DFT results

formula	space group	theory	enthalpy of formation [eV atom⁻¹]	lab value
LiMgAlH6	R3	r2SCAN meta-GGA	-0.22	LiMgAlH6 (P321): formation enthalpy -0.2147 eV/atom
Au3Pd2	No. 63	r2SCAN meta-GGA	-0.10	-
Cd2S3Zn	No. 44	r2SCAN meta-GGA	-0.85	-
SrSi6N8	Imm2	r²SCAN+rVV10	-1.36	-
YCu3Ti4O12	Im-3	r2SCAN meta-GGA	-2.66	-
half-Heusler titanium cobalt antimonide	-	r2SCAN meta-GGA	-0.66	-
MnSnF4	Cmc21	r²SCAN+U	-2.67	-
MnPt3Cu4	Immm	r2SCAN meta-GGA	-0.30	-
icosahedral boron arsenide (B6As)	-	r2SCAN meta-GGA	-0.21	-
ClTe	No. 12	r²SCAN+rVV10	-0.49	-
NiCuAl	P-3m1	r2SCAN meta-GGA	-0.38	-
Th3Pt4	R-3	r2SCAN meta-GGA	-1.31	-
MoO6Zr2	No. 2	HSE06 hybrid DFT	-2.94	-
F6Mg2V	No. 136	r²SCAN+U	-3.56	-
Ga6O14Sr5	No. 14	r2SCAN meta-GGA	-2.56	-
Li2Se4SnSr	No. 121	r2SCAN meta-GGA	-1.32	-
AsO5P	No. 19	r2SCAN meta-GGA	-1.74	-
CuPtY	No. 63	r2SCAN meta-GGA	-0.86	-
CaAuSb	P63mc	r2SCAN meta-GGA	-0.92	-
C3Ti2Zr	No. 164	r2SCAN meta-GGA	-0.93	-
rock-salt ScSe	Fm-3m	r2SCAN meta-GGA	-1.80	-
ikunolite (Bi4S3)	No. 166	r²SCAN+rVV10	-0.28	-
Mn5Ge3	P63/mcm	r2SCAN meta-GGA	-0.19	-
B2TiW	No. 38	r2SCAN meta-GGA	-0.82	-